Calculated properties

Compound, System, Theory, Remark, Result
beryllium–tantalum neutral-atom pair in isolation, "zero of energy at infinitely separated atoms, lowest electronic state obtained", scalar-relativistic PBE0, "not checked against measurements; lacks spin-orbit coupling, which matters here", interaction energy (0.7 Å apart) 157.3 eV; interaction energy (0.8 Å apart) 95.63 eV; interaction energy (0.9 Å apart) 58.49 eV; interaction energy (1 Å apart) 36.06 eV; interaction energy (1.1 Å apart) 22.63 eV; interaction energy (1.2 Å apart) 14.63 eV
zinc–hafnium neutral-atom pair in isolation, "zero of energy at infinitely separated atoms, lowest electronic state obtained", scalar-relativistic r²SCAN, "not checked against measurements; lacks spin-orbit coupling, which matters here", interaction energy (1.6 Å apart) 11.75 eV; interaction energy (1.8 Å apart) 5.241 eV; interaction energy (2 Å apart) 2.148 eV; interaction energy (2.2 Å apart) 0.562 eV; interaction energy (2.4 Å apart) -0.146 eV; interaction energy (2.6 Å apart) -0.408 eV
carbon–scandium neutral-atom pair in isolation, "zero of energy at infinitely separated atoms, lowest electronic state obtained", scalar-relativistic ωB97M-V, not checked against measurements, interaction energy (0.35 Å apart) 829.1 eV; interaction energy (0.4 Å apart) 598.2 eV; interaction energy (0.45 Å apart) 446.4 eV; interaction energy (0.5 Å apart) 340.1 eV; interaction energy (0.6 Å apart) 197.2 eV; interaction energy (0.7 Å apart) 110.7 eV
titanium–selenium neutral-atom pair in isolation, "zero of energy at infinitely separated atoms, lowest electronic state obtained", scalar-relativistic Hartree-Fock, not checked against measurements, interaction energy (2 Å apart) -0.430 eV
an isolated pair of neutral Na and Re atoms, "lowest electronic state found, relative to the separate atoms", scalar-relativistic r²SCAN, not checked against measurements, interaction energy (0.25 Å apart) 7864.4 eV; interaction energy (0.3 Å apart) 5011.5 eV; interaction energy (0.35 Å apart) 3337.5 eV; interaction energy (0.4 Å apart) 2316.9 eV; interaction energy (0.45 Å apart) 1656.8 eV; interaction energy (0.5 Å apart) 1204.4 eV
sulfur–iron neutral-atom pair in isolation, "zero of energy at infinitely separated atoms, lowest electronic state obtained", scalar-relativistic MP2, not checked against measurements, interaction energy (0.2 Å apart) 7956.4 eV; interaction energy (0.25 Å apart) 5039.9 eV; interaction energy (0.3 Å apart) 3292.3 eV; interaction energy (0.35 Å apart) 2236.3 eV; interaction energy (0.4 Å apart) 1561.6 eV; interaction energy (0.45 Å apart) 1117.4 eV
an isolated pair of neutral H and Sr atoms, "lowest electronic state found, relative to the separate atoms", scalar-relativistic CCSD(T), "not checked against measurements; less sure, as one determinant describes the pair poorly", interaction energy (0.8 Å apart) 26.99 eV
an isolated pair of neutral Kr and Cd atoms, "lowest electronic state found, relative to the separate atoms", scalar-relativistic LDA, not checked against measurements, interaction energy (0.3 Å apart) 10322.0 eV; interaction energy (0.35 Å apart) 7000.7 eV; interaction energy (0.4 Å apart) 4963.8 eV; interaction energy (0.45 Å apart) 3494.2 eV; interaction energy (0.5 Å apart) 2518.7 eV; interaction energy (0.6 Å apart) 1422.0 eV
an isolated pair of neutral O and Fe atoms, "lowest electronic state found, relative to the separate atoms", scalar-relativistic PBE0, not checked against measurements, interaction energy (0.125 Å apart) 10136.5 eV; interaction energy (0.15 Å apart) 7348.6 eV; interaction energy (0.2 Å apart) 4178.1 eV; interaction energy (0.25 Å apart) 2579.1 eV; interaction energy (0.3 Å apart) 1706.8 eV; interaction energy (0.35 Å apart) 1189.5 eV
an isolated pair of neutral Be and Tc atoms, "lowest electronic state found, relative to the separate atoms", scalar-relativistic ωB97M-V, not checked against measurements, interaction energy (0.35 Å apart) 1028.5 eV; interaction energy (0.4 Å apart) 723.5 eV; interaction energy (0.45 Å apart) 521.0 eV; interaction energy (0.5 Å apart) 384.1 eV; interaction energy (0.6 Å apart) 221.4 eV; interaction energy (0.7 Å apart) 133.3 eV
an isolated pair of neutral P and Os atoms, "lowest electronic state found, relative to the separate atoms", scalar-relativistic CCSD(T), not checked against measurements, interaction energy (0.25 Å apart) 10557.0 eV; interaction energy (0.6 Å apart) 880.5 eV; interaction energy (0.7 Å apart) 520.0 eV; interaction energy (0.8 Å apart) 318.4 eV
an isolated pair of neutral Si and Nb atoms, "lowest electronic state found, relative to the separate atoms", scalar-relativistic LDA, not checked against measurements, interaction energy (0.5 Å apart) 1112.0 eV; interaction energy (0.6 Å apart) 624.0 eV; interaction energy (0.7 Å apart) 381.5 eV; interaction energy (0.8 Å apart) 246.5 eV; interaction energy (0.9 Å apart) 161.6 eV; interaction energy (1 Å apart) 103.9 eV
chromium–cobalt neutral-atom pair in isolation, "zero of energy at infinitely separated atoms, lowest electronic state obtained", scalar-relativistic MP2, "not checked against measurements; far from CCSD(T), as second order isn't enough", interaction energy (1.1 Å apart) 27.14 eV; interaction energy (1.2 Å apart) 12.34 eV; interaction energy (1.3 Å apart) 3.590 eV; interaction energy (1.4 Å apart) 0.366 eV
carbon–arsenic neutral-atom pair in isolation, "zero of energy at infinitely separated atoms, lowest electronic state obtained", scalar-relativistic CCSD(T), not checked against measurements, interaction energy (0.4 Å apart) 814.7 eV; interaction energy (0.45 Å apart) 578.4 eV; interaction energy (0.5 Å apart) 419.1 eV; interaction energy (0.6 Å apart) 234.2 eV; interaction energy (0.7 Å apart) 140.0 eV; interaction energy (0.8 Å apart) 86.61 eV
an isolated pair of neutral Co and Ag atoms, "lowest electronic state found, relative to the separate atoms", scalar-relativistic MP2, "not checked against measurements; less sure, as one determinant describes the pair poorly", interaction energy (1.1 Å apart) 83.13 eV; interaction energy (1.3 Å apart) 33.59 eV
argon–gold neutral-atom pair in isolation, "zero of energy at infinitely separated atoms, lowest electronic state obtained", scalar-relativistic Hartree-Fock, not checked against measurements, interaction energy (0.7 Å apart) 661.1 eV; interaction energy (0.8 Å apart) 396.6 eV; interaction energy (0.9 Å apart) 243.6 eV; interaction energy (1 Å apart) 154.4 eV; interaction energy (1.1 Å apart) 100.7 eV; interaction energy (1.2 Å apart) 66.86 eV
an isolated pair of neutral La atoms, "lowest electronic state found, relative to the separate atoms", scalar-relativistic Hartree-Fock, not checked against measurements, interaction energy (0.8 Å apart) 804.6 eV; interaction energy (0.9 Å apart) 518.2 eV; interaction energy (1 Å apart) 349.1 eV; interaction energy (1.1 Å apart) 244.5 eV; interaction energy (1.2 Å apart) 174.6 eV; interaction energy (1.3 Å apart) 125.7 eV
antimony–tellurium neutral-atom pair in isolation, "zero of energy at infinitely separated atoms, lowest electronic state obtained", scalar-relativistic LDA, not checked against measurements, interaction energy (0.8 Å apart) 753.6 eV; interaction energy (0.9 Å apart) 478.9 eV; interaction energy (1 Å apart) 303.6 eV; interaction energy (1.1 Å apart) 194.6 eV; interaction energy (1.2 Å apart) 126.8 eV; interaction energy (1.3 Å apart) 83.78 eV
helium–osmium neutral-atom pair in isolation, "zero of energy at infinitely separated atoms, lowest electronic state obtained", scalar-relativistic LDA, not checked against measurements, interaction energy (0.35 Å apart) 686.1 eV; interaction energy (0.4 Å apart) 483.7 eV; interaction energy (0.45 Å apart) 347.1 eV; interaction energy (0.5 Å apart) 252.9 eV
an isolated pair of neutral Ar atoms, "lowest electronic state found, relative to the separate atoms", scalar-relativistic CCSD(T), the same calculation in r2SCAN missed its lab check on noble gases' repulsion below 80 eV, interaction energy (3.25 Å apart) 0.018 eV
an isolated pair of neutral As and Br atoms, "lowest electronic state found, relative to the separate atoms", scalar-relativistic ωB97M-V, not checked against measurements, interaction energy (0.25 Å apart) 11672.5 eV; interaction energy (0.3 Å apart) 7523.6 eV; interaction energy (0.35 Å apart) 5026.1 eV; interaction energy (0.4 Å apart) 3516.8 eV; interaction energy (0.45 Å apart) 2509.7 eV; interaction energy (0.5 Å apart) 1833.1 eV
xenon–gold neutral-atom pair in isolation, "zero of energy at infinitely separated atoms, lowest electronic state obtained", scalar-relativistic PBE0, not checked against measurements, interaction energy (0.4 Å apart) 9007.8 eV; interaction energy (0.45 Å apart) 6303.3 eV; interaction energy (0.5 Å apart) 4569.1 eV; interaction energy (0.6 Å apart) 2561.7 eV; interaction energy (0.7 Å apart) 1486.1 eV; interaction energy (0.8 Å apart) 898.3 eV
manganese–lead neutral-atom pair in isolation, "zero of energy at infinitely separated atoms, lowest electronic state obtained", scalar-relativistic r²SCAN, not checked against measurements, interaction energy (0.8 Å apart) 471.2 eV; interaction energy (0.9 Å apart) 294.8 eV
chlorine–cesium neutral-atom pair in isolation, "zero of energy at infinitely separated atoms, lowest electronic state obtained", scalar-relativistic MP2, not checked against measurements, interaction energy (0.9 Å apart) 259.7 eV; interaction energy (1 Å apart) 179.7 eV; interaction energy (1.1 Å apart) 125.0 eV; interaction energy (1.2 Å apart) 86.44 eV; interaction energy (1.3 Å apart) 58.76 eV; interaction energy (1.4 Å apart) 39.93 eV